Calculated properties

According to HSE06+D3(BJ)//r2SCAN+rVV10, a single Re adatom on α-cristobalite SiO2(101) with 4.9 single silanols per nm² (unreacted adsorbed state) (remark: the same calculation in r2SCAN+rVV10 missed its lab check; rests on an intact structure that is metastable against reacting with the surface) has an energy required to remove the adatom from the surface to vacuum as a free atom of 0.44 eV.

At the r2SCAN+rVV10 level, an isolated Sn atom adsorbed on the basal plane of single-layer 1T-SnS₂ (unreacted adsorbed state) (remark: this method missed its lab check) shows an energy required to remove the adatom from the surface to vacuum as a free atom of 2.32 eV.

According to rev-vdW-DF2, Sn₁ on CH₃-passivated Si(111) (one CH₃ per top Si atom) (unreacted adsorbed state) (remark: the same calculation in r2SCAN+rVV10 missed its lab check; the program warned about an electronic state) has an energy required to remove the adatom from the surface to vacuum as a free atom of 0.38 eV.

At the r2SCAN+rVV10 level, a single Pd adatom on bare C54-TiSi2(001) (any adsorbate–surface reaction included) (remark: this method missed its lab check; may include a change of the surface itself; it reacts with the surface, and a lower structure may well be missing; the thin slab distorts; the surface is metastable, as it has a lower form) shows an energy required to remove the adatom from the surface to vacuum as a free atom of 5.59 eV.

According to HSE06+D3(BJ)//r2SCAN+rVV10, a single Fe adatom on bare β-Si3N4(0001) (unreacted with the surface) (remark: the same calculation in r2SCAN+rVV10 missed its lab check; the surface is metastable, as it has a lower form) has an energy required to remove the adatom from the surface to vacuum as a free atom of 4.36 eV.